Computed values

Task: estimate the DFT-r2SCAN result for interstitial Co (Co_{i}) diffusion in zincblende SiGe (an ordered alloy, path: the lowest for long-range travel, charge +1) (remark: not checked against measurements).
Answer: migration barrier 0.71 eV

Q: What does ωB97M-V//r²SCAN+rVV10 give for the reaction Ru(EtCp)* + H2 → RuH(EtCp)* + H* (with that H on an atom that held the fragment) on amorphous SiO2 with 4.1 OH per nm², carrying the product of O-H* + Ru(EtCp)(dmpd) → O-Ru(EtCp)* + Hdmpd (A = 1.45 nm² per cell) (remark: not checked against measurements; one patch of a glass that a learned potential made; the precursor's own reaction is doubtful; the reference surface isn't in its lowest form; the reference surface relaxed to a lower form; the slab has a lower form)?
A: The activation barrier (from the adsorbed state) is 0.97 eV and the transition-state energy (relative to the separated reactants) is 0.55 eV.